Simulation summary

DFT-HSE06 predicts that MgB₄ [Pnma, no. 62] has a calculated band gap E_g of 0.67 eV.
r²SCAN+U+rVV10 gives MnCu₂Cs₂Cl₆ [C2/m, no. 12] an E_above_hull of 35 meV atom⁻¹ and a theoretical density of 3.84 g/cm^3.
DFT-r2SCAN predicts that SnAu₄Ca [F4̄3m, no. 216] has a N(E_F) including spin-orbit coupling of 0.21 per eV per atom.
DFT-r2SCAN gives TiAcKO₄ [P4/nmm, no. 129] a conduction-band effective mass parallel to the ab plane of 0.61 m_e.
r²SCAN+rVV10 gives Ba3PN [P63/mmc] a mean Bader charge on barium atoms of 1.24 e, a mean Bader charge on phosphorus atoms of -1.95 e and a mean Bader charge on nitrogen atoms of -1.77 e.
DFT-r2SCAN gives Ga₄CaBaO₈ [Imm2, no. 44] a V_zz(Ba) of -11.8 ×10²¹ V/m², a η_Q(Ba) of 0.26, an unsigned quadrupole coupling constant (QCC) of Ba of 67.2 MHz, a highest zero-field quadrupole resonance frequency of the Ba nuclei of 34.0 MHz, a V_zz(Ca) of -3.17 ×10²¹ V/m² and a η_Q(Ca) of 0.40.
r²SCAN+rVV10 predicts that Sn₂CaN₂ [R3̄m, no. 166] has a pressure derivative of the band gap of -143 meV/GPa, a calculated dE_g/d ln V of 4.78 eV, a calculated a_V (lowest direct gap) of 3.60 eV and a hydrostatic bulk modulus of 33.4 GPa.
DFT-r2SCAN gives MnZn₂Se₃ [Cc, no. 9] a C46 of -8.3 GPa.
DFT-r2SCAN predicts that Au₇Mg [Fm3̄m, no. 225] has an interband ε_2 at 0.5 eV of 61, an interband ε_2 at 0.75 eV of 19, an interband ε_2 at 1 eV of 10, an interband ε_2 at 1.25 eV of 5.8, an interband ε_2 at 1.5 eV of 3.9 and an interband ε_2 at 2 eV of 2.4.
r²SCAN+U predicts that Mo₂LiO₄ [C2/c, no. 15] has an electron effective mass in a direction tilted 6 degrees from the a axis of 7.1 m_e and an electron effective mass at 6° from the normal to the ab plane of 19 m_e.
r²SCAN+rVV10 shifted to the HSE06 gap gives C₁₅H₁₂S₄ [P2₁2₁2, no. 18] an a-axis refractive index at 589 nm of 2.33, an index of refraction for b-polarized light (589 nm) of 2.29 and a refractive index for 589 nm light polarised parallel to the c-axis of 1.86.
r²SCAN+U gives NbFeBa₂O₆ [P6₃/mmc, no. 194] a V_zz(Fe) of -1.04 ×10²¹ V/m², a η_Q(Fe) of 0.00, a V_zz(Nb) of 1.71 ×10²¹ V/m², a η_Q(Nb) of 0.01, an unsigned quadrupole coupling constant (QCC) of Nb of 13.2 MHz and a highest zero-field quadrupole resonance frequency of the Nb nuclei of 2.20 MHz.
r²SCAN+rVV10 predicts that ScLiK₂P₂ [Ibam, no. 72] has an enthalpy of formation of -0.96 eV atom⁻¹.
DFT-HSE06 gives NpTb₂Rb₂S₆ [C2/m, no. 12] (remark: 4f levels left out) a calculated direct band gap of 2.97 eV.
DFT-r2SCAN gives PtLaSi₂ [Cmcm, no. 63] a volume-normalized absorption cross section of a small nanosphere in water (400–700 nm) of 18 μm²/μm³ and a volume-normalized absorption cross section of a small nanosphere in water (700–1350 nm) of 7.2 μm²/μm³.
DFT-r2SCAN predicts that CuPt₅Mg₄ [P4/mmm, no. 123] has a B_0 of 149 GPa.